Computed values

When HfTiSe2Te2 (Pm) (on the lattice of HfZrSe2Te2) is calculated with r²SCAN+D3(BJ), the ⟨dNN⟩ is 2.681 Å and the average nearest-neighbor distance at the 6-coordinate Ti site is 2.710 Å.